Compound, Symmetry, System, Theory, Incompressibility [GPa]
Hf₆Ga₃Ge₆SiTe₂, I4̄m2, -, r2SCAN+rVV10, 106
MnCo, Cmmm, -, r²SCAN, 144
Li5Au4, P-3m1, -, DFT-LDA, 68
CsIr₂Si₂, I4/mmm, -, r2SCAN+rVV10, 53
Pt₂GaSi, Pmn2₁, -, r²SCAN, 181
B2 VRu, -, non-spin-polarized, r²SCAN, 272
Hf₂RuPdAs₂, I4̄2d, -, r²SCAN, 156
Ta14InGa3SnC10, P3m1, -, r²SCAN, 217
ordered Cs₀.₅Li₀.₅Sn, P1̄, -, r2SCAN+rVV10, 15
TiGe, Pnma, -, r²SCAN, 136
Nb5Tl2Te2, P4/mmm, -, GGA-PBEsol, 60
ZrCuGe, I4/mmm, -, GGA-PBEsol, 146
La3Mg3HfTaO12, P1, -, r²SCAN, 147
Y4GaTe3, P4122, -, r²SCAN, 59
Ga₄As₃N, P4̄3m, -, r²SCAN, 88
NaCaZnSiC₆, P3m1, -, r²SCAN, 94